Formula; Symmetry; Case; Theory; avg. surface energy γ_s [J/m2]; Mean direction-averaged surface stress (tensile positive) [N/m]
Sc6As5Te; #12; (010) facet, top layer Sc2AsTe, then 2 As and, on the other side, top layer 2 As, then 2 Sc; DFT-r2SCAN; 1.23; 1.2
La4IrPtAu2; P2/m; (001) surface, ending in half a plane of Au over 2 La; DFT-r2SCAN; 0.80; 0.2
ZrNiGa; P-62m; (11-21) surface, ending in NiGa over Zr and, on the other side, ending in 2 Ni over 2 Zr; DFT-r2SCAN; 1.88; 1.9
TbRh2Si2; #139; (001) facet, top layer Tb, then Si and, on the other side, top layer Si, then 2 Rh; DFT-r2SCAN; 1.68; 0.0